Calculated properties

W<sub>3</sub>AsTe<sub>5</sub> [C2/m, No. 12] | r2SCAN+rVV10 | formation energy -0.05 eV per atom
MoSI [F-43m, No. 216] | rev-vdW-DF2 | average volume per atom 23.2 A^3/atom
cubic Cs3Sb [Fm-3m] | r2SCAN meta-GGA | density 4.41 g/cc | E<sub>coh</sub> per atom 1.67 eV per atom [experiment: density = 4.4 g/cm³ (cubic)]
MnO<sub>2</sub> (manganese dioxide) [Fd-3m, No. 227] | r2SCAN meta-GGA | density 4.49 g/cc | decomposition energy (negative if stable) 82 meV atom⁻¹ | E<sub>coh</sub> per atom 4.89 eV per atom [experiment: MnO2 (phase not stated): cohesive energy = 1299.1 kJ/mol (enthalpy of atomisation at 298 K); MnO2 (pyrolusite (β), P42/mnm): density = 5.06 g/cm³ (pure material)]
Cu₂PtCl₆ [R3̄] | r2SCAN+rVV10 | formation energy -0.71 eV per atom
RhAsS [P2<sub>1</sub>3, No. 198] | an optimally tuned hybrid (PBE-based, with a spin-orbit correction) | calculated difference between the minimum direct gap and the fundamental gap with the optimally tuned hybrid functional 0.33 eV
ThNH [P6<sub>3</sub>/mmc, No. 194] | HSEsol | calculated energy band gap 2.60 eV
NiFeBr<sub>4</sub> [P2<sub>1</sub>, No. 4] | r2SCAN+U+rVV10 | calculated direct gap E<sub>g</sub>^dir 2.43 eV
GdGaUO₆ [P2₁] | r2SCAN meta-GGA | net magnetic moment μ 0.00 μB/atom
trirutile-type lithium hexafluoromolybdate(IV) [P4<sub>2</sub>/mnm, No. 136] | r2SCAN meta-GGA | net magnetic moment μ 0.22 μB/atom
RbAu2NbTe4 [P2], no spin | HSE06 hybrid DFT | calculated direct gap E<sub>g</sub>^dir 1.28 eV | density 6.02 g/cc
CsAu [Cmcm] | HSEsol | net magnetic moment μ 0.00 μB/atom
CaVHO2 [P4/mmm] | HSE06 hybrid DFT | average volume per atom 10.5 A^3/atom
ordered Mg<sub>0.5</sub>Zn<sub>0.5</sub>Te [I-42d, No. 122] | DD-r2SCANH with spin-orbit coupling | offset of the lowest direct gap above the band gap computed with DD-r²SCANH 0.00 eV
RhTe<sub>8</sub> [R-3, No. 148] | r2SCAN+rVV10 | calculated energy band gap 0.00 eV
BaTe2O6 [Cmcm] | GGA-PBE | average volume per atom 15.4 A^3/atom
LiMnFeO<sub>3</sub> [C222<sub>1</sub>, No. 20] | r2SCAN+U | formation energy -1.94 eV per atom
Cr2RuO6 [P42/mnm] | r2SCAN+U | max. atomic moment 2.04 μ_B | saturation magnetic polarisation J<sub>s</sub> 0.26 T | Fermi-level spin polarization magnitude 100 % | ferromagnetic stabilization energy relative to the lowest competing magnetic order -121 meV per magnetic atom
CsAuTe2 [Cmcm] | HSE06 hybrid DFT | formation energy -0.60 eV per atom
HfCuAl [Imma, No. 74] | r2SCAN meta-GGA | density 9.43 g/cc | E<sub>coh</sub> per atom 5.02 eV per atom | N(E<sub>F</sub>) 0.55 per eV per atom
Sr<sub>3</sub>TcN<sub>3</sub> [P6<sub>3</sub>/m, No. 176] | GGA-PBEsol | formation energy -0.73 eV per atom
Y2IrAu [Fm-3m] | GGA-PBE | formation energy -0.83 eV per atom
MnRhPtZn [P4mm] | GGA-PBEsol | average volume per atom 13.6 A^3/atom
LaTa<sub>3</sub>WO<sub>12</sub> [Pm, No. 6], temperature: 1200 | PET-MAD, by classical dynamics at 300 K | α<sub>L</sub>(300 K) from MD with a universal MLIP 6.3 10⁻⁶/K